Simulation summary

[DFT (r2SCAN)] Ag6IrF12 (R-3, #148): minimum Ir–F interatomic distance = 1.94 Å, minimum Ag–F interatomic distance = 2.18 Å
[r2SCAN+U] SrV6O11 (Cmcm): minimum V–O interatomic distance = 1.75 Å, minimum Sr–O interatomic distance = 2.71 Å
[r2SCAN+rVV10] BaSrAuN (Cmcm, #63): minimum Sr–N interatomic distance = 2.58 Å, minimum Ba–N interatomic distance = 2.69 Å, minimum Au–Au interatomic distance = 3.14 Å
[r2SCAN+rVV10] Sr3TeS2 (P-3m1, #164): minimum Sr–S interatomic distance = 3.05 Å, minimum Sr–Te interatomic distance = 3.26 Å